Zr3Au2Al (Fd-3m): theory against experiment

### Lattice constant a
| source | value | notes |
|---|---|---|
| r2SCAN meta-GGA | 12.36 Å | calculated |
| experiment | 12.27 Å | Ti2Ni type, sample almost single phase, X-ray powder diffraction |